MgMn2Cl6 [C2/m]
functional: DFT-HSE06
remark: not the ground state
max. atomic spin moment ms: 4.612 Bohr magnetons

Mg15PTe16 [R3m]
functional: DFT (LDA)
max. atomic spin moment ms: 0.254 Bohr magnetons